First-principles data

formula	symmetry	case	functional	remark	result
Ga2Al3P5	Cm	+1.5% uniaxial strain along [100], other dimensions held	DFT (r2SCAN)	-	median of the optical transition energies 5.064 eV; strain-induced change in total energy 2.421 meV per atom; applied uniaxial stress (σ > 0 for tension) 2.607 GPa
tetragonal AgCaSe2	P4/mmm, tetragonal	-	DFT (r2SCAN)	-	theoretical energy band gap 0.00 eV
orthorhombic Zn3CdS2Se2	Pmm2, orthorhombic	-	DFT-PBEsol	doubtful	εs 10.1
tetragonal AgHfGe2	P4/nmm, tetragonal	-	DFT-PBEsol	-	ΔEf -0.37 eV/atom
monoclinic C10H10Fe	P21/c, monoclinic	-	evGW0@r2SCAN	-	theoretical energy band gap 5.26 eV
trigonal Al3Ga3P4N2	P3m1, trigonal	-2.4% biaxial strain parallel to (11-20)	hybrid DFT (HSE06)	-	theoretical energy band gap 0.63 eV
LiLa2TaO6	P21/c	at 3 GPa	vdW-DF-C09	-	effective mass of electrons 2.05 mₑ
orthorhombic Sn3NiRu2	Cmmm, orthorhombic	-	DFT (r2SCAN)	-	B0 148 GPa
tetragonal ScCs2I5	P4/mmm, tetragonal	-	DFT-PBEsol	-	volume per atom 47.7 Å3/atom
tetragonal NbGaBa2O6	P4/mmm, tetragonal	-	hybrid DFT (HSE06)	doubtful	hole effective mass (harmonic mean over directions) 1.441 mₑ
monoclinic MoVTi2C4	C2/m, monoclinic	-	rMS-RPBEl	-	theoretical energy band gap 0.00 eV
LuNb2Al4	I4/mmm	+3% biaxial strain in the (001) plane, other dimensions held	hybrid DFT (HSE06)	-	N(E) within ~0.2 eV of EF 0.349 states/eV per atom; strain-induced change in total energy 29.48 meV per atom; average in-plane normal stress (+ tensile, − compressive) 8.063 GPa
Ba5AuZn4	P4/mmm	+1.5% uniaxial strain along [100]	DFT (r2SCAN)	-	N(E) within ~0.2 eV of EF 0.873 states/eV per atom; applied uniaxial stress (σ > 0 for tension) 0.525 GPa
tetragonal GaRuMn2	P4/mmm, tetragonal	-	DFT-PBEsol	not the ground state; without LO-TO splitting	ω_max(Γ) 283 1/cm
tetragonal Cd3Ir4Fe	P4/mmm, tetragonal	-	DFT-PBEsol	without LO-TO splitting	ω_max(Γ) 238 1/cm
Ba2MnN3	P-1	-	hybrid DFT (HSE06)	-	theoretical direct band gap 1.529 eV; largest atomic spin magnetic moment 1.587 μB
tetragonal Zr4TiHfSi4	P4/m, tetragonal	(001) biaxial strain, ε∥ = +2%, ε⊥ = 0	HSE03	-	N(E) within ~0.2 eV of EF 0.704 states/eV per atom; strain-induced change in total energy 15.39 meV per atom; average in-plane normal stress (+ tensile, − compressive) 6.571 GPa
tetragonal SnPb3Se2Te2	P4/mmm, tetragonal	under uniaxial strain of +1.5% in the [110] direction	DFT (r2SCAN)	-	cell parameter a 4.494 Å; c lattice constant 12.70 Å; density ρ 7.468 g/cc; average nearest-neighbor distance 3.140 Å; shortest Te nearest-neighbour distance 3.152 Å; longest center-to-vertex distance in the Te coordination polyhedron 3.203 Å
tetragonal Ir4La2GeSi3	P-4m2, tetragonal	-3.6% biaxial strain parallel to (001)	DFT (r2SCAN)	-	cell parameter a 4.076 Å; c lattice constant 10.38 Å; density ρ 11.59 g/cc; average nearest-neighbor distance 2.578 Å; shortest Si nearest-neighbour distance 2.416 Å; longest center-to-vertex distance in the Si coordination polyhedron 2.485 Å
monoclinic C4Br6	C2/m, monoclinic	-	r2SCAN+D3(BJ)	-	ΔEf 0.25 eV/atom
MnCoZn2	I4/mmm	-	PET-OMat-S (machine-learned potential)	-	G_VRH 46.84 GPa; polycrystalline Young's modulus (Hill) 124.3 GPa; elastic stiffness coefficient c11 149.3 GPa; elastic stiffness coefficient c12 123.7 GPa; elastic stiffness coefficient c13 99.50 GPa; elastic stiffness coefficient c33 141.4 GPa
BaRhCoSnSi	Imm2	-	SevenNet-0 (machine-learned potential)	-	ΔEf -0.58 eV/atom
triclinic CdCu2GeS4	P1, triclinic	-	DFT-PBEsol	doubtful: the gap is so narrow that the bands may be inverted	hole effective mass (harmonic mean over directions) 0.203 mₑ
Fe2CoNi2Ir7	Cmm2	-	DFT-PBEsol	-	net magnetic moment μ 0.42 μB per atom
ZrAg2Ga	Fm-3m	-	SOGGA	-	N(E) within ~0.2 eV of EF 0.326 states/eV per atom; average Fermi velocity 7.144 10⁵ m/s
NiPbH6	R-3m	+1.2% biaxial strain in the (10-10) plane	hybrid DFT (HSE06)	-	theoretical direct band gap 3.170 eV; strain-induced change in total energy 0.493 meV per atom; average in-plane normal stress (+ tensile, − compressive) 0.993 GPa
trigonal RuSrTeO6	P312, trigonal	-1.5% biaxial strain parallel to (0001)	DFT (LDA)	-	largest atomic spin magnetic moment 1.397 μB
trigonal Ac2SiI2	P-3m1, trigonal	-	DFT (LDA)	doubtful: the gap is so narrow that the bands may be inverted	effective mass of electrons 0.25 mₑ
Ga2TeS	R3m	-2% uniaxial strain along [1-100]	HSE06+D3	-	cell parameter a 3.801 Å; c lattice constant 24.73 Å; density ρ 4.756 g/cc; average nearest-neighbor distance 2.450 Å; shortest Ga nearest-neighbour distance 2.388 Å; longest center-to-vertex distance in the Ga coordination polyhedron 2.598 Å
monoclinic RuYH6	C2/m, monoclinic	-	DFT-PBEsol	-	ΔEf -0.24 eV/atom
cubic SnAuRhTi	F-43m, cubic	-	DFT (LDA)	-	volume per atom 16.3 Å3/atom
cubic Fe3MgO4	Pm-3m, cubic	collinear up-up-down state	PBEsol+SOC	-	N(E) within ~0.2 eV of EF 1.225 states/eV per atom; largest atomic spin magnetic moment 3.518 μB; max. abs. orbital moment on a single atom 0.145 μB; total energy with respect to the ferromagnetically initialised state 175.9 meV per Fe atom